First-principles data

Within PBE+D3(BJ), PtSSe [P3m1] (P3m1 order with 60% unlike pairs) is found to have an average volume per atom of 18.4 Å^3/atom. stannite-type CuZn2GaSe4 was studied in PBEsol+D3(BJ), where its average volume per atom equals 21.4 Å^3/atom. Within Stillinger-Weber (force field), CdZnSSe [P3m1] (-2% (0001) biaxial strain) is found to have an average volume per atom of 22.8 Å^3/atom. BaCaTi2O6 [P4/mmm] (+1.5% (001) biaxial strain) was studied in PET-MAD-S 1.6+D3(BJ) (machine-learned potential), where its average volume per atom equals 12.2 Å^3/atom. Fe2CoPd [P4/mmm] (ε_[100] = +0.8%, uniaxial) was studied in MACE-MPA-0 (machine-learned potential), where its average volume per atom equals 12.9 Å^3/atom. GaAlB2N4 [Pmm2] was studied in LDA, where its average volume per atom equals 9.4 Å^3/atom. Within GGA-PBE, Ir3Te5Se [Cm] (-1.6% (010) biaxial strain) is found to have an average volume per atom of 23.3 Å^3/atom. Within GGA-PBEsol, ScPb2BiO6 [Fm-3m] is found to have an average volume per atom of 14.1 Å^3/atom.